According to LDA, a free-standing 2D crystal of Sn5S9Se (space group Cm, monoclinic) (layer number N = 1) has a hole eff. mass (directional harmonic avg.) of 0.423 m₀.
At the WC level, Li2TaNbO6 (space group R-3) shows a hole eff. mass (directional harmonic avg.) of 1.721 m₀.
According to PBE, InGa2Al3P6 (space group P31m, trigonal) has a hole eff. mass (directional harmonic avg.) of 0.305 m₀, a Voigt–Reuss–Hill shear modulus of 44.21 GPa, a Hill Young's modulus EH of 111.2 GPa, a largest normal-mode wavenumber at the simulation cell's Brillouin-zone center of 411.1 1/cm, an E_mix (ref. GaAlP2 and InAlP2, both P3m1) of -4.762 meV atom⁻¹ and a Poisson's ratio (Voigt–Reuss–Hill average) of 0.258.
According to RPBE, Na3AgI4 (space group P-43m) has a hole eff. mass (directional harmonic avg.) of 1.481 m₀, a Voigt–Reuss–Hill shear modulus of 2.49 GPa, a Hill Young's modulus EH of 6.98 GPa, a largest normal-mode wavenumber at the simulation cell's Brillouin-zone center of 163.2 1/cm and an E_mix (ref. AgI and NaI, both F-43m) of 3.776 meV atom⁻¹.
According to r²SCAN, AlVC2 (space group R3m, rhombohedral) has a hole eff. mass (directional harmonic avg.) of 3.556 m₀.
At the r²SCAN level, Cs2PbSnBr2Cl4 (space group I4/mmm, tetragonal) shows a hole eff. mass (directional harmonic avg.) of 0.142 m₀.
At the PBE level, KRbAl2Ge2O8 (space group P3, trigonal) (remark: doubtful) shows a hole eff. mass (directional harmonic avg.) of 2.401 m₀.
At the r²SCAN level, In3AlGa2P2As4 (space group C222, orthorhombic) shows a hole eff. mass (directional harmonic avg.) of 0.124 m₀.
According to PBE, a free-standing 2D crystal of 2H-CdI2 (4L) has a hole eff. mass (directional harmonic avg.) of 0.595 m₀.
According to vdW-DF, Na2LiAg2F5 (space group Imm2, orthorhombic) has a hole eff. mass (directional harmonic avg.) of 2.215 m₀.
According to PBEsol, AlGa2As3 (space group Cmc21, orthorhombic) has a hole eff. mass (directional harmonic avg.) of 0.156 m₀, a Voigt–Reuss–Hill shear modulus of 39.87 GPa, a Hill Young's modulus EH of 100.8 GPa, a Poisson's ratio (Voigt–Reuss–Hill average) of 0.264 and an estimated Vickers hardness (empirical correlation) of 6.020 GPa.
At the r²SCAN level, SrPbNiWO6 (space group F-43m, cubic) (remark: doubtful) shows a hole eff. mass (directional harmonic avg.) of 0.706 m₀.
At the PBE level, WMoO6 (space group Pmc21, orthorhombic) shows a hole eff. mass (directional harmonic avg.) of 1.739 m₀.
At the WC level, SnGeSi4O12 (space group C2, monoclinic) shows a hole eff. mass (directional harmonic avg.) of 3.247 m₀.
At the PBEsol level, BiSbP2O10 (space group P-1, triclinic) shows a hole eff. mass (directional harmonic avg.) of 2.856 m₀.
According to LDA, Cd4ZnS3Se2 (space group Imm2, orthorhombic) has a hole eff. mass (directional harmonic avg.) of 0.211 m₀, a Voigt–Reuss–Hill shear modulus of 20.12 GPa, a Hill Young's modulus EH of 54.61 GPa, a Poisson's ratio (Voigt–Reuss–Hill average) of 0.357 and a longitudinal wave velocity of the polycrystalline aggregate of 4.143 km/s.